DFT results

Crystal	System	Functional	Remark	Result
gas-phase reaction InCl(OiPr)2 → InCl(OiPr) + OiPr	-	a collision-limit estimate on PBE0-D3(BJ)	not checked against measurements	upper bound on log10(k∞/s⁻¹) at 200 °C -10.1; upper bound on log10(k∞/s⁻¹) at 300 °C -4.7; upper bound on log10(k∞/s⁻¹) at 400 °C -1.0
Zn-doped rocksalt Al0.75Sc0.25N with 12.5% cation substitution and charge-compensating vacancies on 4.17% of the nitrogen sites	0 GPa, Al30Sc12Zn6N46 quasirandom supercell, single configuration	r2SCAN+rVV10	-	CN_eff(N) 5.7; mean interatomic distance from N to its bonded neighbors 2.078 angstrom